Computed values

IGZO (space group P2/m), Se substituting for O, Ga and Zn ordered in rows, charge +3, spin 1/2, on the O site with 1 Ga and 3 In at a mean 2.15 Å, about C1 symmetry, nucleus: Se with 1 O at 1.84 Å, 2 In at 2.50 to 2.89 Å and 1 Ga at 2.63 Å, part of the defect and with the most spin by HSE06 (remark: this charge is never the stable one) -> local spin population from Voronoi analysis 0.461 electrons, N<sub>s</sub>↑ − N<sub>s</sub>↓ in the atom's PAW sphere 0.029 electrons, p-projected spin magnetization within the atom's PAW sphere 0.291 electrons, N<sub>d</sub>↑ − N<sub>d</sub>↓ in the atom's PAW sphere 0.006 electrons
α-cristobalite SiO<sub>2</sub>(101) slab with single (Q3) silanols at a coverage of 4.9 nm⁻², Mo atom (in C10H24MoN3; bonded to 3 N, and to O of the surface) of the adsorbed product of the step O-H* + Mo(NtBu)2(NMe2)2 → O-Mo(NtBu)2(NMe2)* + HNMe2, adsorption density 0.61 nm⁻² by r²SCAN ΔSCF on r²SCAN+rVV10 geometries (remark: not checked against measurements; the product may have lower forms; less sure for a transition metal in a compound) -> core-level Mo 3d5/2 binding-energy shift (relative to Mo bonded to 4 N in gaseous Mo(NtBu)2(NMe2)2) 0.97 eV, initial-state part of the Mo 3d5/2 shift (relative to Mo bonded to 4 N in gaseous Mo(NtBu)2(NMe2)2) 1.41 eV, final-state (screening) part of the Mo 3d5/2 shift (relative to Mo bonded to 4 N in gaseous Mo(NtBu)2(NMe2)2) -0.44 eV